First-principles data

1. Y2NbPd9 (No. 123): r²SCAN net moment 0.00 μB/atom